formula; space group; case; method; atomic magnetic moment of osmium [μ_B]; trace of the relaxation volume tensor [Å3]; minimum Os-C distance [Å]; minimum Os-Al distance [Å]
Ta2AlC; #194; Os at the Ta position (Os_{Ta}); r²SCAN; 0; -3.6; 2.18; 2.72